Calculated properties

* Rh6BSb2 in C2/m: r2SCAN minimum Rh–B interatomic distance 2.06 Å, minimum Rh–Sb interatomic distance 2.59 Å